Q: What does r²SCAN give for Y5AgZn4 (space group P4/mmm)?
A: The real permittivity ε′ at 633 nm is 0.74 and the imaginary part of the dielectric constant at a wavelength of 633 nm is 15.

Task: estimate the r²SCAN result for Cu2Ag3Au8 (space group P2/m).
Answer: real permittivity ε′ at 633 nm -12 and imaginary part of the dielectric constant at a wavelength of 633 nm 5.7

Q: What does r²SCAN give for Y2RhGa8 (space group P4/mmm)?
A: The real permittivity ε′ at 633 nm is -7.1 and the imaginary part of the dielectric constant at a wavelength of 633 nm is 26.

Task: estimate the r²SCAN result for hexagonal TaSi2.
Answer: real permittivity ε′ at 633 nm 20 and imaginary part of the dielectric constant at a wavelength of 633 nm 15